Simulation summary

Formula & Symmetry & System & Functional & Result & lab value \\
\hline
FeMn2Nb2Si & #63 & - & r²SCAN & E_form -0.34 eV/atom & - \\
delafossite CuO2Sc & #166 & - & r²SCAN & energy relative to competing phases 12 meV atom⁻¹ & - \\
ZrP2 & Pnma & - & r²SCAN & crystal density 5.03 g/cc; cohesive energy (E_coh) 5.24 eV/atom; DOS at E_F 0.13 per eV per atom & density = 5.098 g/cm³ (X-ray) \\
AlCaLiMg2N4Sr & #10 & - & r²SCAN & mean atomic volume 12.9 A^3/atom & - \\
Zn7Ge(SH)12Cl2F2 & P1 & - & r²SCAN & crystal density 2.60 g/cc; cohesive energy (E_coh) 2.96 eV/atom & - \\
AlGeAsO6 & P42nm & start: HSE06 & G0W0@HSE06 (with r2SCAN's spin-orbit coupling added) & lowest direct QP gap from one-shot GW on HSE06 with spin-orbit interaction included 5.35 eV; minimum direct gap minus fundamental gap (G0W0 on HSE06, with spin-orbit coupling) 0.00 eV & - \\
Ag2HgSnSeS3 & Cm & - & HSE06 & theoretical E_g^dir 0.80 eV; bandgap calculated with spin–orbit coupling (SOC) 0.80 eV & - \\
Mo2Si2Te7 & #149 & - & r2SCAN+D4 & mean atomic volume 31.1 A^3/atom & - \\